Simulation summary

Ba2P2Se6 [P21/c] by r2SCAN+rVV10 → maximum Brillouin figure of merit n⁷p²/(ρv) 2419.5 10⁻⁹ m² s/kg, pressure derivative of the average refractive index (dn/dP) 56.87 10⁻³ per GPa, largest stress-optical coefficient 39.66 per TPa, maximum acousto-optical figure of merit n⁶p²/(ρv³) for longitudinal sound waves 152.6 10⁻¹⁵ s³/kg
dithallium tritelluride [I4/mmm] by a learned potential, which relaxed it where DFT didn't → MLIP-relaxed volume 32.40 A^3/atom, formation energy from geometry optimization with a machine learning interatomic potential alone -0.088 eV/atom, distance to the convex hull for the structure optimised solely with a machine-learnt potential 94 meV/atom
Ba3NaSbSi [P21/m] by r2SCAN+rVV10 → volumetric mass density 4.44 g/cm³, cohesive energy 3.30 eV/atom
BaCaPd [I4mm] by PBEsol → calculated band gap 0.00 eV